First-principles data

| formula | symmetry | functional | result |
|---|---|---|---|
| TiCuAl | P-62m | DFT-r2SCAN | width of hyperbolic range 0.00 eV; mean interband ε2 from 800 to 2500 nm 33 |
| Cr2FeC | Pnma | DFT-r2SCAN | nearest neighbours (Fe–C) 1.91 Å; nearest neighbours (Cr–C) 2.08 Å |
| TiGeO3 | I4/m | r2SCAN+U+rVV10 | density 4.09 g/cm³ |
| (CH3NH3)2KRuBr6 | P-3m1 | r2SCAN+rVV10 | magnetisation 0.033 T |